First-principles data

We ran HSE06+D3(BJ) on S6Sn2Ti (No. 148) and found that its computed direct band gap is 1.358 eV.
When AgBaCoH6 (No. 216) (constrained to the NaBaCoH6 lattice) is calculated with HSE06, the computed direct band gap is 4.428 eV.